First-principles data

Within vdW-DF3-opt2, rhombohedral antimony (R-3m) is found to have a C33 of 44.3 GPa, a C44 of 35.3 GPa and a C66 of 36.4 GPa. As measured, it has a C33 of 42.7 GPa (single crystal, 293 K, ultrasonic), a C44 of 39.3 GPa (single crystal, 295 K) and a C66 of 34.2 GPa (single crystal, 298 K).

cadmium indium sulfide (CdIn2S4) (Fd-3m) was studied in AM05, where its cell length a equals 10.869 Å. In the lab, it shows a = 10.86 Å (spinel).